Computed values

At the r2SCAN+rVV10 level, YPt7Al2 (No. 139) shows a theoretical density of 15.24 g/cc, an E_hull (compound itself excluded from the hull) of 67 meV atom⁻¹, a cohesive energy of the solid of 6.32 eV/atom and a DOS at the Fermi level of 0.28 per eV per atom. According to r2SCAN, Al2Ti7O15 (No. 12) has a theoretical density of 4.17 g/cc, an E_hull (compound itself excluded from the hull) of 5 meV atom⁻¹, a cohesive energy of the solid of 6.70 eV/atom and a DOS at the Fermi level of 0.28 per eV per atom. At the r2SCAN level, YCoSi2 (No. 63) shows a theoretical density of 5.26 g/cc, an E_hull (compound itself excluded from the hull) of -6 meV atom⁻¹, a cohesive energy of the solid of 5.29 eV/atom and a DOS at the Fermi level of 0.44 per eV per atom. At the PBEsol level, Sc5Ge2Te2 (No. 64) shows a theoretical density of 5.48 g/cc, an E_hull (compound itself excluded from the hull) of -5 meV atom⁻¹ and a DOS at the Fermi level of 0.87 per eV per atom.